Simulation summary

LiAl3P2S2 (space group Pmc21, no. 26) was studied in r2SCAN, where its calculated least direct gap's slope with the logarithm of the volume equals 0.12 eV.